According to r2SCAN+D3(BJ), the (11-20) face of ordered Mg0.2Cd0.8Se [R3m] (slab thickness = 8.7 Å) (remark: doubtful: it includes the strain energy of another functional's geometry) has a surface energy of 0.5 J/m².

At the HSE06 hybrid DFT level, Al2TeSe [P3m1] shows a calculated widest gap near the Fermi level of 1.678 eV and a calculated gap between filled and empty levels of 1.678 eV.

At the PBE+D3(BJ) level, a neutral O self-interstitial in ordered Ge0.75Si0.25O2 [C2] (relative to the pure elements, supercell of 24 atoms) (remark: doubtful: it includes the strain energy of another functional's geometry) shows a formation energy of 1.8 eV.

According to r2SCAN+rVV10, Ni4TiSiO8 [F-43m] has a formation energy of -2.1 eV per atom.

According to DFT (PBEsol), a nanosheet of Al5InTeSe3S2 (remark: doubtful) has an ionization energy of 5.5 eV.

According to r2SCAN+rVV10, the (10-10) surface of D019 MoCo3 [P63/mmc] (13.3 Å film) (remark: doubtful: it includes the strain energy of another functional's geometry) has a surface energy of 3.1 J/m².

At the r2SCAN+D3(BJ) level, bismuth tellurium iodide [P3m1] shows a volume of 39 Å³ per atom.

According to DFT (PBEsol), the (1 0 0) face of ordered Sc0.6Al0.4N [C2/m] (slab thickness = 8.8 Å) has a calculated band gap of 0.9 eV.

According to DFT (PBEsol), Pt3NiAl4 [R3] (biaxially strained by -0.5% in the (0001) plane ({111} in cubic notation)) (remark: doubtful) has a density of states within about 0.4 eV of the Fermi level of 0.191 states/eV per atom.

At the DFT (PBEsol) level, Al6P2As3Sb [Cm] shows a formation energy of -0.4 eV per atom.

According to DFT-LDA, B2NP [R3m] has a volume of 9 Å³ per atom.

At the PET-MAD-S 1.6 (machine-learned potential) level, Au2Cu2InSn [I4mm] shows a bulk modulus of 96 GPa.

According to r2SCAN meta-GGA, WGeSi [C2/m] has a lattice constant a of 8.627 Å, a lattice constant b of 3.267 Å and a lattice constant c of 6.551 Å.

At the PW91 level, the (010) surface of Al3P2As [Imm2] (5.9 Å film) (remark: doubtful: it includes the strain energy of another functional's geometry) shows a surface energy of 1.0 J/m².

According to MACE-MPA-0 (machine-learned potential), a neutral Pt vacancy in LiMgPtSn [F-43m] (32-atom cell, from the pure elements) has a formation energy of 2.4 eV.

According to DFT (PBE), CsCl-type rhodium aluminide has a lattice constant a of 3.010 Å, a density of 7.912 g/cm³, a mean distance to the nearest neighbour of 2.606 Å and a shortest distance between two atoms of 2.606 Å. Experiment gives it a = 2.986 Å (CsCl type) and a density of 8.1 g/cm³ (X-ray).